[r²SCAN] ScAu4Zn3 (P4/mmm, #123), neutral v_Zn (site 3 of 3), 32-atom cell, μi = μi(pure element): defect formation energy = 0.54 eV
[r²SCAN+SOC] Nb2Rh (I4/mcm, #140), (1 0 1) surface plane, 6.0 Å thick film: density of states within about 0.2 eV of the Fermi level = 0.992 states/eV per atom
[PET-MAD-S 1.6+D3(BJ) (machine-learned potential)] LuCl2Br (C2/m, #12): bulk modulus = 14 GPa
[HISS+SOC] IrPtSi (F-43m, #216), (1 1 0) surface plane, 9.9 Å thick film: work function = 5.15 eV
[GGA-PBEsol] WMo4Ge10 (Fmmm): lowest optical phonon at the zone centre (negative if imaginary) = 83.79 cm⁻¹
[GGA-PBEsol] Pb3O4 (Pbam, #55), (1 0 0) surface plane, 17.0 Å thick film: surface energy = 0.30 J/m²
[HSE] ZrSnO4 (I-4m2), (100) surface, 9.9 Å film: ionization potential = 7.48 eV
[r²SCAN] TaVMo (P4/nmm, #129): energy of formation = -0.08 eV per atom
[HSE] Hf2ZrNi2Si3 (C2/m, #12), Pd_Ni (site 1 of 2), on 1 of 12 sublattice sites: substitution energy = -0.18 eV
[r²SCAN] PtPb2 (I4/mcm, #140), (1 0 0) surface plane, 13.9 Å thick film: surface energy = 0.36 J/m²
[r²SCAN] BaMg2AuAg (I4mm, #107), (1 0 0) surface plane, 8.9 Å thick film: density of states within about 0.2 eV of the Fermi level = 0.570 states/eV per atom
[r²SCAN] Sc4Pt2NiZn (R-3m, #166), Zr_Sc (14-fold site), on 1 of 16 sublattice sites: density of states within about 0.4 eV of the Fermi level = 0.639 states/eV per atom
[rVV10] W4MoS6Te4 (Cm), sheet, 1 layer: energy of formation = -0.44 eV per atom
[GGA-PBEsol] Pb2CGe (R3m, #160), (11-20) surface plane, 8.1 Å thick film (remark: doubtful: the gap is so narrow that the bands may be crossed or inverted): computed smallest direct gap = 0.171 eV
[r²SCAN] Ta2W2Mo3P7 (P3m1), neutral Ta interstitial, 56-atom cell: density of states within about 0.4 eV of the Fermi level = 0.380 states/eV per atom
[HSE] ZnGa2GeO6 (P-3m1, #164), neutral Ga_Zn, 40-atom cell, μi = μi(pure element) (remark: doubtful: it includes the strain energy of another functional's geometry): defect formation energy = -0.82 eV